Compound & Symmetry & Method & Density [g/cm³] & Mean distance to the nearest neighbour [Å] & Lattice constant a [Å] & Lattice constant b [Å] & Lattice constant c [Å] & Mean distance from Mg to its 12 nearest neighbours [Å] \\
\hline
Mg$_{3}$CdIn$_{2}$Bi$_{2}$ & Fmmm & r2SCAN & 6.856 & 3.129 & 8.625 & 9.069 & 10.32 & 3.308 \\